O diffusion toward the bulk at the Ir(111) surface (1.7 O/nm², most stable surface site → most stable subsurface site within the top 2.15 Å) was studied in BEEF-vdW on rescaled rev-vdW-DF2 geometries, where its zero-point-exclusive overall barrier height equals 2.93 eV.

Within ωB97M-V//r2SCAN+rVV10, the etch step *OH + *OH → *O + H2O(g) (H2O forming from OH and a neighbouring OH; once the site has reacted with 2 HCl) on bare amorphous HfO2 surface (1.19 nm^2 surface supercell) (remark: not checked against measurements; a better way to the gas may need less; one patch of a glass that a learned potential made; the initial surface may have a lower form) is found to have an overall barrier including desorption (largest rise from any state to a later one) of 2.21 eV.

Within r2SCAN+rVV10, the etch step *RuF + *F → RuF2(g) (the Ru is an adatom, and takes F from the terrace) on Ru(0001) + 1.0 F nm⁻² (terrace) (1.01 nm^2 surface supercell) (remark: not checked against measurements; a higher saddle may lie on the way; the open-shell product is less sure) is found to have an overall barrier including desorption (largest rise from any state to a later one) of 4.26 eV.

Within HSE06-D3(BJ)//r2SCAN+rVV10, the reaction O-SiH2(NHtBu)* + H → O-SiH(NHtBu)* + H2 (hydrogen abstraction by a radical; following O-H* + SiH2(NHtBu)2 → O-SiH2(NHtBu)* + tBuNH2; the grafted Si is bonded to one O of the surface) on (101) surface of α-cristobalite SiO2 with 4.9 Q³ silanols per nm² (slab area 1.63 nm² per cell) (remark: not checked against measurements; no saddle was found) is found to have an overall energy barrier including desorption (largest rise from any state to a subsequent one) of 0.08 eV.

The etch step *MoBr3 + *Br → MoBr4(g) (the Mo is an adatom, and takes Br from the terrace) on Mo(110) + 3.6 Br nm⁻² (terrace) (1.12 nm^2 surface supercell) was studied in r2SCAN+rVV10 (remark: not checked against measurements; the open-shell product is less sure), where its overall barrier including desorption (largest rise from any state to a later one) equals 6.58 eV.

Within HSE06-D3(BJ)//r2SCAN+rVV10, the etch step (*Si)SiF3 + H(g) → *Si• + SiHF3(g) (H• breaking the last Si-Si back bond) on Si(111), with one H on each top Si atom (1.15 nm² cell) (remark: this method missed its lab check on barriers; no saddle was found; semilocal DFT tends to lower or remove radicals' barriers) is found to have an overall barrier including desorption (largest rise from any state to a later one) of 0.28 eV.

inward diffusion of C at the Rh(110) surface (1.6 C atoms/nm², from its most stable site on the surface to that up to 2.15 Å deep) was studied in BEEF-vdW on rescaled rev-vdW-DF2 geometries, where its zero-point-exclusive overall barrier height equals 0.78 eV.

Within r2SCAN+rVV10, the ligand transfer F* + HBr → Br* + HF, which hands Br to a top Zr atom (originally bonded to 5 F and 3 O) on fluorinated monoclinic ZrO2(-111), with 18.0 F per nm² (1.33 nm² cell) (remark: this method missed its lab check on barriers; a higher saddle may lie on the way; no saddle was found; the ligand ends on another atom; the starting site has a lower form; the surface is metastable, as it has a lower form) is found to have an overall barrier including desorption (largest rise from any state to a later one) of 0.71 eV.

outward diffusion of O at the Al-terminated γ-TiAl(110) surface (indices of the four-atom cell, 1.5 O atoms/nm², from its most stable site 2.15 to 5 Å deep to that up to 2.15 Å deep) was studied in rev-vdW-DF2 (remark: not checked against measurements), where its zero-point-exclusive overall barrier height equals 1.21 eV, its zero-point energy correction to the barrier equals -0.03 eV and its rate prefactor ν at 300 °C equals 8.6e+12 s⁻¹.

outward diffusion of H at the Si-terminated MnP-type RhSi(011) surface (axes b < a < c, 1.3 H atoms/nm², from its most stable site 2.15 to 4.3 Å deep to that up to 2.15 Å deep) was studied in RPBE on rescaled rev-vdW-DF2 geometries (remark: not checked against measurements), where its zero-point-exclusive overall barrier height equals 0.38 eV.

Within rev-vdW-DF2//r2SCAN+rVV10, the reaction Ga(C2H5)3(g) + H* → Ga(C2H5)2* + C2H6(g) (exchange with a surface group; the molecule's C atom bonds to the surface group's H atom, and the rest of the molecule stays on the surface) at a surface P atom on H-covered InP(001)-2×2 (1 H atom per dimer, A_cell = 1.39 nm²) (remark: not checked against measurements; includes a rearrangement after desorption) is found to have an overall energy barrier including desorption (largest rise from any state to a later one) of 0.86 eV.

inward diffusion of O at the Ni-terminated δ-Ni2Si(100) surface (axes b < a < c, the most weakly bound atom of an adsorbed layer of 5.7 O atoms/nm² (3 per cell), with the others left on the surface, from its most stable site up to 2.15 Å deep to that 2.15 to 4.3 Å deep) was studied in rev-vdW-DF2 (remark: not checked against measurements; a whole plane shifted sideways, so it may depend on the slab's size), where its zero-point-exclusive overall barrier height equals 2.16 eV, its zero-point energy correction to the barrier equals -0.02 eV and its rate prefactor ν at 300 °C equals 5.9e+12 s⁻¹.

F in-diffusion at Si-terminated C54 TiSi2(111) (axes a < b < c, the most weakly bound atom of an adsorbed layer of 4.4 F atoms/nm² (3 per cell), with the others left on the surface, from its most stable site on the surface to that up to 2.15 Å deep) was studied in r2SCAN+rVV10 on rescaled rev-vdW-DF2 geometries (remark: not checked against measurements; the clean surface is partly reconstructed; metastable, as a structure with another adatom moved lies lower; a lower route may have been missed; the saddle leads to a state with another adatom moved), where its zero-point-exclusive overall barrier height equals 2.91 eV.

Within RPBE//r2SCAN+rVV10, the etch step *Sr + *OH + HF(g) → *Sr-F + H2O(g) (HF turning OH into H2O, with its F going to Sr) on hydroxylated tetragonal SrTiO3(001), SrO-ended, with 3.3 OH that bridge two Sr and 3.3 lattice OH per nm² (1.21 nm^2 surface supercell) (remark: not checked against measurements; a better way to the gas may need less; no saddle was found; the surface is metastable, as it has a lower form) is found to have an overall barrier including desorption (largest rise from any state to a later one) of 0.69 eV.

H penetration into NiSi(111) (Ni/Si termination) (axes b < a < c, 1.3 H atoms/nm², from its most stable site up to 2.15 Å deep to that 2.15 to 4.3 Å deep) was studied in r2SCAN+rVV10 on rescaled rev-vdW-DF2 geometries (remark: not checked against measurements), where its zero-point-exclusive overall barrier height equals 0.37 eV.

Within r2SCAN+rVV10 on rescaled rev-vdW-DF2 geometries, H diffusion toward the bulk at the Cu(110) surface (1.8 × 10¹⁴ H atoms/cm², migration from the most favorable site no deeper than 2.15 Å to the most favorable one 2.15–4.3 Å deep) is found to have a zero-point-exclusive overall barrier height of 0.45 eV.

Within rev-vdW-DF2//r2SCAN+rVV10, the etch step *OH + *OH → *O + H2O(g) (H2O forming from OH and a neighbouring OH; once the site has reacted with 2 HF) on bare α-Al2O3(0001) (1.37 nm² cell) (remark: not checked against measurements; a better way to the gas may need less; the initial surface may have a lower form) is found to have an overall barrier including desorption (largest rise from any state to a later one) of 2.54 eV.